First-principles data

Calculations on a neutral La vacancy defect (next to 2 As, 3 S and 1 Se) in La6As2SeS3 in C2/m, no. 12 (36-atom simulation cell, with respect to the elemental phases) with SevenNet-0 (machine-learned potential) yield a defect formation energy of 2.68 eV.